{"formula": "Sn-decorated bcc Mo Σ11(113)[1-10] symmetric tilt GB", "case": "solute coverage of 1.01 nm⁻²", "xc": "DFT (r2SCAN)", "remark": "this method missed its lab check", "segregation energy from its most stable site in bulk Mo (negative if bound) (most stable site) [eV]": -1.29}